Computed values

Q: What does DFT-r2SCAN give for Al₃Y₉O₂ in P3̄m1?
A: The V/N is 23.2 A^3/atom.

Q: What does DFT-r2SCAN give for SnIn₂Mg₆ in P4₂/mnm?
A: The V/N is 22.8 A^3/atom.